Simulation summary

freestanding ($\bar{1}$11)-oriented monoclinic HfO$_{2}$ (P21/c) thin film with a thickness of 6 cation layers, with 2 H2O taken up on each face, doped with 2 Al for Hf and 1 O vacancy per 44 Å² cell, dopants in the outermost cation layer / r²SCAN+rVV10 (remark: not checked against measurements; includes a lasting rearrangement of the host; sensitive to the arrangement of H; the k-mesh can miss a band edge) / IE (dopant-side face): 5.71 eV / IE (face away from the dopants): 6.53 eV / surface electron affinity on the side of the slab closer to the dopants: 1.09 eV / χ (surface far from the dopants): 1.91 eV / calculated energy band gap (counting any surface states): 4.62 eV